bare Co(0001), (cyclopentadienyl)tris(dimethylamido)hafnium adsorbed, 0.84 nm² cell / r2SCAN+rVV10 (remark: crowded by its periodic images) / minimum Hf(molecule)–Co(surface) distance: 2.93 angstrom / minimum N(molecule)–Co(surface) distance: 2.15 angstrom / largest Hf-N bond stretch on adsorption: 5 % / Q_Bader(adsorbate): -0.17 e